First-principles data

compound; space group; case; theory; remark; result
monoclinic Ga2AlMn3Sc6C3; C2/m; -2.4% uniaxial strain along [100], other dimensions held; DFT-r2SCAN; -; "mean nearest-neighbour (NN) spacing 2.203 angstrom; min. C–1NN distance 1.817 angstrom; longest C–neighbour distance in the first coordination sphere 1.822 angstrom"
Cr5Te4; I4/m; on the lattice of Ti5Te4; DFT-PBEsol; doubtful; "mean nearest-neighbour (NN) spacing 2.684 angstrom; avg. 1NN shell distance (Cr site) 2.714 angstrom"
hexagonal GaInO3; -; +1.5% shear strain between [1-100] and [0001]; DFT-HSE06; -; "mean nearest-neighbour (NN) spacing 1.988 angstrom; min. O–1NN distance 1.917 angstrom; longest O–neighbour distance in the first coordination sphere 2.196 angstrom"
hexagonal NiTiGe; P-62m; +1.6% biaxial strain in the (10-10) plane, other dimensions held; DFT-r2SCAN; -; "mean nearest-neighbour (NN) spacing 2.480 angstrom; min. Ni–1NN distance 2.386 angstrom; longest Ni–neighbour distance in the first coordination sphere 3.005 angstrom"
antimonselite (Sb2Se3); -; +3% shear strain between [001] and [010]; HSE06+D3; -; "mean nearest-neighbour (NN) spacing 2.620 angstrom; min. Se–1NN distance 2.580 angstrom; longest Se–neighbour distance in the first coordination sphere 2.790 angstrom"
Ba2AgAuIn; Imm2; +2.4% uniaxial strain along [010], other dimensions held; DFT-r2SCAN; -; "mean nearest-neighbour (NN) spacing 3.169 angstrom; min. Ag–1NN distance 2.960 angstrom; longest Ag–neighbour distance in the first coordination sphere 2.981 angstrom"
monoclinic C2H4N2Te2; P21/c; on the lattice of C2H4N2Se2; HSE06+D3; -; "mean nearest-neighbour (NN) spacing 1.248 angstrom; avg. 1NN shell distance (Te site) 2.002 angstrom"
bcc Cr; -; +6.75% shear strain between [001] and [110]; DFT-r2SCAN; -; "mean nearest-neighbour (NN) spacing 2.365 angstrom; min. Cr–1NN distance 2.365 angstrom; longest Cr–neighbour distance in the first coordination sphere 2.520 angstrom"
monoclinic TaHfZr2C2N2; C2/m; on the lattice of Ti2HfTaC2N2; DFT-r2SCAN; -; "mean nearest-neighbour (NN) spacing 2.180 angstrom; ⟨dNN⟩ (Zr site, 6-fold coordination) 2.224 angstrom"
monoclinic Pt4WMoSi6; Pm; -3% biaxial strain in the (001) plane, other dimensions held; DFT-r2SCAN; -; "mean nearest-neighbour (NN) spacing 2.404 angstrom; min. Mo–1NN distance 2.466 angstrom; longest Mo–neighbour distance in the first coordination sphere 2.935 angstrom"
orthorhombic Ba3SSe2; Immm; +3% shear strain between [001] and [100]; DFT-HSE06; -; "mean nearest-neighbour (NN) spacing 3.206 angstrom; min. Se–1NN distance 3.240 angstrom; longest Se–neighbour distance in the first coordination sphere 3.372 angstrom"
monoclinic Ag2Ba3Sb4; C2/m; +1.5% shear strain between [001] and [010]; DFT-r2SCAN; -; "mean nearest-neighbour (NN) spacing 3.033 angstrom; min. Ba–1NN distance 3.570 angstrom; longest Ba–neighbour distance in the first coordination sphere 3.853 angstrom"
D019 Ir3W; -; +6.75% shear strain between [11-20] and [1-100]; DFT-r2SCAN; -; "mean nearest-neighbour (NN) spacing 2.673 angstrom; min. Ir–1NN distance 2.668 angstrom; longest Ir–neighbour distance in the first coordination sphere 2.854 angstrom"
W2Si3Ge; Amm2; +2.4% uniaxial strain along [100], other dimensions held; DFT-r2SCAN; -; "mean nearest-neighbour (NN) spacing 2.602 angstrom; min. Ge–1NN distance 2.609 angstrom; longest Ge–neighbour distance in the first coordination sphere 2.712 angstrom"
tetragonal Zn3La2Mg; P4/mmm; +1.5% shear strain between [110] and [001]; DFT-r2SCAN; -; "mean nearest-neighbour (NN) spacing 3.037 angstrom; min. Mg–1NN distance 2.870 angstrom; longest Mg–neighbour distance in the first coordination sphere 2.912 angstrom"
orthorhombic CoNbGe; Pnma; on the lattice of MnCoGe; DFT-r2SCAN; -; "mean nearest-neighbour (NN) spacing 2.371 angstrom; ⟨dNN⟩ (Nb site, 13-fold coordination) 2.768 angstrom"
trigonal Sn3Hf2Se10; P-3m1; on the lattice of Hf2Sn3S10; r²SCAN+D3(BJ); -; "mean nearest-neighbour (NN) spacing 2.641 angstrom; ⟨dNN⟩ (Se site, 3-fold coordination) 2.641 angstrom"
Nb2Co2SiGe; P-4m2; +2.4% uniaxial strain along [001], other dimensions held; DFT-HSE06; -; "mean nearest-neighbour (NN) spacing 2.439 angstrom; min. Co–1NN distance 2.428 angstrom; longest Co–neighbour distance in the first coordination sphere 2.461 angstrom"
trigonal Ag3LaSb2; P-3m1; +2.25% shear strain between [1-100] and [11-20]; DFT-r2SCAN; -; "mean nearest-neighbour (NN) spacing 2.896 angstrom; min. La–1NN distance 3.239 angstrom; longest La–neighbour distance in the first coordination sphere 3.286 angstrom"
trigonal In2CuNi3; P3m1; on the lattice of Au3CuIn2; DFT-PBEsol; -; mean nearest-neighbour (NN) spacing 2.507 angstrom
cubic CoRb3H6; Fm-3m; +2.4% biaxial strain in the (111) plane, other dimensions held; DFT-HSE06; -; "mean nearest-neighbour (NN) spacing 1.989 angstrom; min. H–1NN distance 1.574 angstrom; longest H–neighbour distance in the first coordination sphere 1.574 angstrom"
orthorhombic Hf6Sc2AsP3; Amm2; on the lattice of Sc2Ti6AsP3; DFT-r2SCAN; -; "mean nearest-neighbour (NN) spacing 2.577 angstrom; avg. 1NN shell distance (Hf site) 2.783 angstrom"
orthorhombic W2TaSiGe; Pmc21; on the lattice of TaNb2SiGe; DFT-r2SCAN; -; "mean nearest-neighbour (NN) spacing 2.557 angstrom; ⟨dNN⟩ (W site, 6-fold coordination) 2.663 angstrom"
tetragonal SnNiRhLaSb; P4/nmm; -3% biaxial strain in the (100) plane, other dimensions held; DFT-r2SCAN; -; "mean nearest-neighbour (NN) spacing 2.638 angstrom; min. La–1NN distance 3.283 angstrom; longest La–neighbour distance in the first coordination sphere 3.395 angstrom"